Calculated properties

formula  space group  system  theory  remark  defect formation enthalpy ΔHf [eV]
Mg₂CdZn₅O₈  R3m  neutral interstitial cadmium, 48-atom cell, chemical potentials of the pure elements  DFT-LDA  doubtful: it includes the strain energy of another functional's geometry  2.92
CuO  P42/mmc  neutral Cu vacancy, under +1.5% of biaxial strain in the (001) plane, 32-atom cell, Cu-rich  PET-OMat-S (machine-learned potential)  -  1.34
In₅AlP₆  C2  neutral interstitial phosphorus, 36-atom cell, chemical potentials of the pure elements  DFT (PBEsol)  doubtful: it relaxed to a cell whose proportions differ from the given one's by over 8%  2.83
SrMgPt₂Sn  I4̄m2  neutral magnesium-on-platinum antisite, 25-atom cell, chemical potentials of the pure elements  r2SCAN meta-GGA  -  1.90
In₃Al₂P₃As₂  Imm2  neutral indium-on-arsenic antisite (next to 4 In), 30-atom cell, chemical potentials of the pure elements  HSE06 hybrid DFT  doubtful: it includes the strain energy of another functional's geometry  2.86
Pd₉Ni₂Au  P4/mmm  neutral palladium-on-gold antisite, 48-atom cell, chemical potentials of the pure elements  DFT (PBEsol)  -  0.17
Zr₄GaSi  I422  neutral silicon monovacancy, 24-atom cell, chemical potentials of the pure elements  r2SCAN+D3(BJ)  -  3.79
LaRuRhAs₂  I4̄m2  neutral rhodium-on-lanthanum antisite, 25-atom cell, chemical potentials of the pure elements  HSE06 hybrid DFT  doubtful: it includes the strain energy of another functional's geometry  3.46